Computed values

1. Ge3Si3N8 [Cc]: r²SCAN computed direct band gap 3.967 eV